Calculated properties

NbNiSi (Pnma) by r2SCAN meta-GGA → density 7.43 g/cm³, cohesive energy 6.01 eV/atom, states at Fermi level 0.61 per eV per atom
cubic elpasolite Cs2LiLaBr6 by r²SCAN+rVV10 → density 4.22 g/cm³, energy above competing phases 14 meV/atom, cohesive energy 3.74 eV/atom [measured: Cs2LiLaBr6 (elpasolite, Fm-3m): density 4.2 g/cm³ (single crystal, Ce-doped)]
IrPtCu2 (P4/mmm) by GGA-PBE → density 15.68 g/cm³, energy above competing phases 226 meV/atom, cohesive energy 4.86 eV/atom, states at Fermi level 1.53 per eV per atom
Si3H3OBr7·2H2O (P1) by r²SCAN+D4 → density 2.70 g/cm³, energy above competing phases 163 meV/atom
Ba2CoMnO6 (Pmma) by r²SCAN+U → density 5.97 g/cm³, energy above competing phases 4 meV/atom
Ti2AuN (P63/mmc) by r2SCAN meta-GGA → density 9.55 g/cm³, cohesive energy 5.62 eV/atom, states at Fermi level 0.37 per eV per atom
Ba3Tm2O6 (R-3c) by HSE06 hybrid DFT → density 7.36 g/cm³, energy above competing phases 11 meV/atom
Cr2VWO8 (Imm2) by r²SCAN+U → density 6.27 g/cm³
U2Os2Ir (Cmcm) by r2SCAN meta-GGA → density 20.08 g/cm³, energy above competing phases 179 meV/atom, cohesive energy 7.05 eV/atom, states at Fermi level 0.82 per eV per atom
K3VS4 (I-43m) by GGA-PBE → density 2.12 g/cm³, energy above competing phases 51 meV/atom, cohesive energy 3.68 eV/atom
Cs2LiAgCl6 (I4/mmm) by r²SCAN+rVV10 → density 3.64 g/cm³, energy above competing phases 37 meV/atom, cohesive energy 3.02 eV/atom
B2O3 (I-42d) by GGA-PBE → density 1.04 g/cm³, energy above competing phases 18 meV/atom, cohesive energy 6.74 eV/atom [measured: B2O3 (amorphous, glass): density 1.83 g/cm³ (water-free reference density); B2O3 (phase not stated): cohesive energy 754.43 kcal/mol (single crystal, atomization enthalpy at 298.15 K)]